DFT results

Al(acac)3/Cu(111) (bare surface), adsorbed as the whole molecule, 0.67 per square nanometre by r²SCAN+rVV10 → net Bader charge on the adsorbate -0.10 e, work function change on adsorption -1.72 eV